{"formula": "orthorhombic Cu2CaO3", "sg": "Pmmn", "case": "-3% uniaxial strain along [100]", "xc": "PET-OMAD-S (machine-learned potential)", "strain energy [meV per atom]": 3.967, "stress along the uniaxial loading direction (positive for tension) [GPa]": -2.783}
{"formula": "Mn2Fe3Co2", "sg": "Cm", "case": "+1.8% shear strain between [010] and [001]", "xc": "MEAM (force field)", "remark": "doubtful: this method may have relaxed the cell to another structure than the given one", "strain energy [meV per atom]": 0.548, "stress in shear [GPa]": 0.831}